{"formula": "ZrTe3", "sg": "No. 11", "case": "sheet, 1-layer", "xc": "DFT (LDA)", "remark": "doubtful", "WF [eV]": 5.07}
{"formula": "RhCoPt2", "sg": "No. 166", "case": "(11-20)-oriented surface, t_film = 8.1 Å", "xc": "DFT-PBEsol", "WF [eV]": 5.05}
{"formula": "ordered InAs0.5Sb0.5", "sg": "No. 12", "case": "(100)-oriented surface, t_film = 13.5 Å", "xc": "r2SCAN+SOC", "WF [eV]": 4.18}
{"formula": "PtNiCu3", "sg": "No. 44", "case": "(110)-oriented surface, t_film = 6.3 Å", "xc": "AM05", "WF [eV]": 5.05}
{"formula": "ZrTiNbN3", "sg": "No. 107", "case": "(110)-oriented surface, t_film = 4.4 Å", "xc": "DFT-r2SCAN", "WF [eV]": 2.63}
{"formula": "RuB2", "case": "(100) film, about 10 Å thick, with Ir for the outermost Ru", "xc": "rVV10", "WF [eV]": 5.36}
{"formula": "Nb2TiSe6", "case": "sheet", "xc": "DFT-PBEsol", "WF [eV]": 5.04}
{"formula": "CaPd4P2", "sg": "P42/mnm", "case": "(001) surface, 7.4 Å film", "xc": "DFT-HSE06", "WF [eV]": 4.19}
{"formula": "Sc3AsTe", "sg": "No. 11", "case": "(010)-oriented surface, t_film = 7.9 Å", "xc": "TM", "WF [eV]": 3.58}
{"formula": "Sc5GeTe4", "sg": "No. 87", "case": "(100)-oriented surface, t_film = 4.6 Å", "xc": "DFT-PBEsol", "WF [eV]": 3.58}
{"formula": "RuRh3", "case": "(100) film, around 8 angstroms thick, outermost ruthenium swapped out for iron", "xc": "DFT-PBEsol", "WF [eV]": 5.02}
{"formula": "HfPtNiIn", "case": "(110) film, film thickness ~9 Å", "xc": "DFT-r2SCAN", "WF [eV]": 4.24}
{"formula": "Ag4Sn", "sg": "No. 87", "case": "(101)-oriented surface, t_film = 7.1 Å", "xc": "DFT-PBEsol", "WF [eV]": 4.41}
{"formula": "Ta7Fe6", "sg": "R-3m", "case": "(10-11) surface, 8.4 Å film", "xc": "DFT-r2SCAN", "remark": "doubtful", "WF [eV]": 4.14}
{"formula": "TiW6", "sg": "No. 148", "case": "(11-20)-oriented surface, t_film = 11.8 Å", "xc": "DFT-r2SCAN", "WF [eV]": 4.54}
{"formula": "CaCu2Si", "sg": "No. 166", "case": "(10-10)-oriented surface, t_film = 3.5 Å", "xc": "SCAN+rVV10", "remark": "doubtful", "WF [eV]": 3.24}
{"formula": "NbCo2", "sg": "No. 194", "case": "(10-10)-oriented surface, t_film = 12.2 Å", "xc": "DFT-r2SCAN", "remark": "doubtful", "WF [eV]": 4.11}
{"formula": "AcPtI", "case": "neutral Ac vacancy in a sheet, 24-atom cell", "xc": "GAM", "remark": "doubtful", "WF [eV]": 4.68}
{"formula": "Ca3NiIn3Ge2", "sg": "No. 189", "case": "(10-10)-oriented surface, t_film = 6.3 Å", "xc": "DFT-r2SCAN", "WF [eV]": 3.55}
{"formula": "BaPd2GaSb", "sg": "P4/nmm", "case": "(100) surface, 6.9 Å film", "xc": "DFT (LDA)", "WF [eV]": 3.36}
{"formula": "Ni", "sg": "No. 166", "case": "(10-11)-oriented surface, t_film = 10.5 Å", "xc": "HISS", "remark": "doubtful: the cells may be in different spin or electronic states, so their differences needn't come from the stated change", "WF [eV]": 4.43, "lab value": "Ni (fcc, Fm-3m): work function = 5.15 eV"}
{"formula": "ordered Mg0.8Zn0.2Ag", "case": "(110) film, around 9 angstroms thick, outermost magnesium swapped out for cadmium", "xc": "DFT-r2SCAN", "WF [eV]": 4.45}
{"formula": "ScRu3Sn2", "sg": "P-3m1", "case": "(10-10) surface, 11.7 Å film", "xc": "BLYP", "WF [eV]": 3.33}
{"formula": "Sc2Cu2In", "sg": "No. 127", "case": "(100)-oriented surface, t_film = 14.3 Å", "xc": "DFT-HSE06", "WF [eV]": 3.38}